First-principles data

Task: estimate the rev-vdW-DF2 result for BCl3 on clean Cu(110) (coverage 0.93 per nm², intact).
Answer: shortest interfacial B-Cu bond, adsorbate B to substrate Cu 2.19 Å

Task: estimate the HSE06 at r2SCAN's lattice result for the hafnium-silicon pair (Hf_La–Si_La) in A-La2O3 (charge +2, at a 4-fold site of O, C1 but nearly Cs symmetry, local vibrational mode: the highest of 4 found about its light atoms, mainly a stretch of O-Si) (remark: its lab check passed, but had no case like this).
Answer: harm. freq. 891 cm-1

Task: estimate the PBEsol on HSE06 geometries result for the barium-tungsten pair (Ba_Hf–W_Hf) in monoclinic HfO2 (space group P21/c) (charge -2, spin 1, about C1 symmetry, nucleus: Ba with 8 O at 2.35 to 3.34 Å, part of the defect, 3.38 Å from the atom with the most spin).
Answer: ¹³⁷Ba quadrupole coupling constant C_Q 115 MHz and Voronoi spin population of the atom 0.002 electrons

Task: estimate the optB88-vdW//rev-vdW-DF2 result for the decomposition of surface-bound CO to surface-bound carbon and oxygen atoms on silicon/titanium-terminated Ti5Si3(0001) (remark: not checked against measurements; the program warned about an electronic state; an adsorbed atom has sunk below the surface).
Answer: energy of reaction with all species adsorbed separately -5.14 eV

Task: estimate the r2SCAN+rVV10 result for the reaction O-Al(NMe2)2* + NH3 → O-Al(NH2)(NMe2)* + HNMe2 (co-reactant's ligand exchange; following O-H* + Al(NMe2)3 → O-Al(NMe2)2* + HNMe2; the grafted Al is bonded to one O and one OH of the surface) on hydroxylated α-cristobalite SiO2(101) (single silanols, 4.9 OH/nm²) (1.63 nm² cell) (remark: includes a rearrangement of the surface).
Answer: zero-point energy correction to the adsorption energy before reaction 0.15 eV

Q: What does DD-RSH-CAM give for a silver interstitial defect (Ag_i) in inverse spinel SnZn2O4 (space group P4122) (remark: a lower state may be missing; less sure for a partly filled d or f shell; the carriers may be the host's own; a charge may not be stable; the host's gap may be too wide; the guest may have taken a host atom's site; this method missed its lab check)?
A: The (3+/4+) defect level above the top of the valence band is 0.56 eV and the (3+/4+) defect level below the bottom of the conduction band is 4.22 eV.

Q: What does ωB97M-V//r2SCAN+rVV10 give for the reaction Sn* + 4 F* + 2 H2(g) → Sn vacancy + SnH2F2(g) + 2 HF(g) at a top Sn atom (originally bonded to 6 F) on SnF4(001) (1.65 nm² cell) (remark: r2SCAN+rVV10 missed its lab check on which materials etch)?
A: The energy of the overall reaction per atom removed is 4.60 eV.

Q: What does HSE give for a Si₂Ge-back-bonded Ge dangling bond near the interface of SiO2 with strain-free Si0.5Ge0.5(001) (0.5 Å into the Si0.5Ge0.5 from interface 2, total charge +1, reaction: Ge-H + H on an anion → bare Ge + H2) (remark: one path at one site in one model; this method missed its lab check)?
A: The energy of the initial configuration referenced to the lone neutral dangling bond, a free H2 molecule and a hole at the Si0.5Ge0.5 VBM is 0.07 eV, the saddle-point energy referenced to the lone neutral dangling bond, a free H2 molecule and a hole at the Si0.5Ge0.5 VBM is 0.50 eV and the energy of the final configuration relative to an isolated uncharged dangling bond, H2 in vacuum and a hole at the valence-band maximum of Si0.5Ge0.5 is 0.30 eV.

Q: What does RPBE//rev-vdW-DF2 give for the elementary step CH3CH2I* → CH3CHI* + H* on F-covered Rh(111) with 9.9 preadsorbed F atoms per nm² (1.01 nm² cell) (remark: not checked against measurements; an adsorbed state may be short-lived)?
A: The energy of reaction with all species adsorbed separately is 0.81 eV.

Q: What does r²SCAN give for copper diffusion by exchange with a vacancy in NbSi2 (space group P6222) (on Si's site, paired with a vacancy of Si) (remark: not checked against measurements)?
A: The impurity–vacancy binding energy (positive if attractive) is -0.07 eV.

Q: What does r²SCAN give for an O atom (bonded to 1 Ga and 3 Zn; 3.38 Å from the defect) at interstitial H (charge -1; as a hydroxyl; nearest metals Ga at 2.3 Å, Zn at 2.4 Å, Ga at 2.6 Å, Ga at 2.7 Å and Zn at 2.8 Å) in a-GaZnO (Ga:Zn = 1:2) (remark: such values missed their lab check; a learned potential made the glass; it may ionize in a larger cell; metals trap two of the electrons, and in HSE06 such forms are almost never as stable as charge +1)?
A: The C_Q(¹⁷O) is -2.81 MHz and the quadrupolar asymmetry is 0.79.

Q: What does r2SCAN+rVV10 give for layered hexagonal (held flat) ZnO with La on 8.33% of the cation sites and compensating vacancies on 4.17% of the cation sites (stress-free, one quasi-random Zn42La4O48 cell)?
A: The average Bader charge of Zn is 1.30 e, the average Bader charge of La is 2.07 e and the average Bader charge of O is -1.31 e.

Q: What does one-shot HSE06 on r2SCAN+rVV10 orbitals and geometries give for a vacuum-separated ZrO2 (001) slab containing 6 cation planes and constructed from the antipolar orthorhombic structure (space group Pbca) (indexed on a 10.1 × 5.3 × 5.1 Å cell, bare, doped with 1 Ti for Zr per 53 Å² cell, dopants in the second cation layer) (remark: not checked against measurements; includes a lasting rearrangement of the host)?
A: The E_sol vs. TiO2 (rutile, consumed) and ZrO2 (monoclinic, released) is 0.303 eV per Ti.

Q: What does r²SCAN give for O on As's site in zinc-blende AlAs (space group F-43m) (net spin 0 μB at charge +1 and 1 μB at charge 0) (remark: this method missed its lab check)?
A: The (0/1+) defect level above the top of the valence band is 1.15 eV and the donor ionization energy (0/1+) is 0.66 eV.

Q: What does r2SCAN ΔSCF on r2SCAN+rVV10 geometries give for an F atom (in a molecule with no bond to the surface; bonded to Cl) of intact adsorbed ClF3 on OH-terminated amorphous InGaZnO4 (6.9 OH nm⁻²) (coverage 0.86 per nm²) (remark: not checked against measurements; one small patch, and a learned potential made the glass; the surface is metastable, as it has a lower form; at best metastable, as a reacted form is lower; less sure, as electrons probably drifted into a level that the hole pulls down)?
A: The F 1s core-electron binding energy shift (ΔCEBE) from F attached to Cl by a bond of 1.71 Å in gaseous ClF3 is -2.47 eV and the final-state (screening) part of the F 1s shift (relative to F bonded to Cl in gaseous ClF3, 1.71 Å from its heavy neighbour) is -1.93 eV.

Task: estimate the HSE result for platinum incorporated on the indium sublattice (Pt_In) in zinc-blende InP (net spin 3 μB at charge 0 and 2 μB at charge -1) (remark: the spin is unsure; such values missed their lab check).
Answer: E(q = 0, R_eq of q = -1) − E(q = 0, R_eq of q = 0) 0.22 eV, Huang–Rhys factor in charge state 0, starting from the geometry of charge state -1 18, effective phonon frequency ħΩ for charge state 0 in the 0/-1 configuration coordinate diagram 11 meV, E(q = -1, R_eq of q = 0) − E(q = -1, R_eq of q = -1) 0.19 eV, Huang–Rhys factor in charge state -1, starting from the geometry of charge state 0 16 and effective phonon frequency ħΩ for charge state -1 in the 0/-1 configuration coordinate diagram 11 meV